First-principles data

O/Zr(0001) (ε = +0.8%) was studied in the mean of r2SCAN and BEEF-vdW, where its oxygen adsorption energy (θ = 1/4 ML) equals -6.07 eV, its work function change at 1/4 ML equals -0.18 eV and its swap energy of the two topmost layers of the oxygen-covered surface equals 0.00 eV/atom.